Computed values

compound, system, functional, remark, shortest bond length Si-Ge [Å], longest bond length Si-Ge [Å], bond length Si-F (to the adsorbate) [Å]
clean Si0.5Ge0.5(100)-p(2×2) with buckled dimers, "surface Si atom (bonded to 3 Ge, and to F of the adsorbate; 0.4 Å below the adsorbate-free surface's top heavy atom) beside reacted F2 (split into 2 × F (on Si)), coverage 0.82 × 10¹⁴ cm⁻²", r2SCAN+rVV10, one random arrangement of the alloy; other products may be lower, 2.41, 2.50, 1.61